We ran r²SCAN ΔSCF on r²SCAN+rVV10 geometries on a C atom (bonded to 3 H and N; one of 4 alike) of intact adsorbed W(NtBu)2(NMe2)2 on adsorbate-free Cu(111) (at a coverage of 0.67/nm²) (remark: its lab check passed, but had no case like this) and found that its core-level C 1s binding energy (from the Fermi level, calibrated to one measured line) is 285.48 eV.

When a C atom (bonded to 2 H, C and P) of intact adsorbed BuPO3H2 on adsorbate-free Ru(0001) (at a coverage of 0.63/nm²) is calculated with RPBE ΔSCF on r²SCAN+rVV10 geometries (remark: its lab check passed, but had no case like this), the core-level C 1s binding energy (from the Fermi level, calibrated to one measured line) is 285.01 eV.